[HSE06@PBE] In2Al3P2As3 (space group Cm): calculated band gap = 1.79 eV
[MACE-MPA-0 (machine-learned potential)] HfNbCN(11-20) (space group #160), 4.7 Å slab: surface energy = 2.71 J/m²
[PET-OMat-S (machine-learned potential)] Hf2NiPtGe2 (space group #115): elastic constant C44 = 77.81 GPa, highest zone-centre vibration of the computed cell = 242.8 cm⁻¹
[PET-MAD-S 1.6 (machine-learned potential)] Tl3SiF7 (space group #127): formation energy = -2.71 eV per atom
[r²SCAN] HfWO4(100) (space group #31), 7.6 Å slab: work function = 2.76 eV
[GGA-PBEsol] cinnabar CdTe(10-10) (space group #152), 5.2 Å slab: ionization energy = 5.36 eV; vs experiment: CdTe (phase not stated): ionisation energy = 5.78 eV (photothreshold)
[GGA-PBEsol] InTaS2Se2 (space group P21/c), (001) surface, 12.7 Å film: ionization energy = 5.82 eV
[GGA-PBE] Pb2LaNbS2O4 (space group #25) (remark: doubtful: it includes the strain energy of another functional's geometry): formation energy = -1.72 eV per atom
[GGA-PBE] HfZrVN3 (space group #156) (remark: doubtful): lattice constant a = 3.163 Å, lattice constant c = 7.553 Å, density = 9.200 g/cm³, mean distance to the nearest neighbour = 2.190 Å, shortest distance between two atoms = 2.126 Å
[HSE] HfZrTi2O8 (space group #3), neutral Zr-on-Ti antisite defect (site 2 of 2), 24 atoms/cell: calculated widest gap near the Fermi level = 4.602 eV, calculated gap between filled and empty levels = 4.602 eV
[HSEsol] Sc2InGaO6 (space group #8): calculated widest gap near the Fermi level = 4.532 eV, calculated gap between filled and empty levels = 4.532 eV
[GGA-PBE] ε-Ag3Sn(100) (space group #59), 11.9 Å slab: density of states within about 0.2 eV of the Fermi level = 0.285 states/eV per atom
[rev-vdW-DF2] GeBiSbTe4 (space group #160): hole mass (harmonic mean over directions) = 0.067 m_e
[r²SCAN] Ni2TlS2(101) (space group #139), 10.7 Å slab: density of states within about 0.2 eV of the Fermi level = 0.866 states/eV per atom
[GGA-PBE] cinnabar HgTe(10-10), 17.8 Å slab: surface energy = 0.17 J/m²
[rev-vdW-DF2] CdPb3O4 (space group #99), two-dimensional structure, layer count 1: hole mass (harmonic mean over directions) = 0.656 m_e
[rigid-ion Morse (force field)] MgZnO2(11-20) (space group #166), 6.1 Å slab: surface energy = 1.96 J/m²
[SCAN] Ga2AlP3(100) (space group #44), 5.8 Å slab (remark: doubtful: it includes the strain energy of another functional's geometry): surface energy = 1.03 J/m²
[MACE-MPA-0+D3(BJ) (machine-learned potential)] Ga2TeSe (space group P3m1): volume = 26.9 Å³ per atom
[MACE-MPA-0 (machine-learned potential)] PdSe2(001) (space group #205), 12.5 Å slab: surface energy = 0.19 J/m²
[LDA] InGaAlP3(11-20) (space group #156), 4.0 Å slab: calculated smallest direct gap = 2.000 eV
[PBE+D3] Al4Se3S (space group #156), neutral Al self-interstitial, 32 atoms/cell (remark: doubtful): net spin moment of the cell = 0.340 μB, largest spin moment on one atom = 0.061 μB
[HSE06@PBE] CaHF(110) (space group #216), 9.7 Å slab: calculated band gap = 4.87 eV
[PBEsol+D3] hexagonal CdS(11-20), 4.1 Å slab: electron affinity = 3.50 eV; vs experiment: CdS (P63mc): electron affinity = 4.5 eV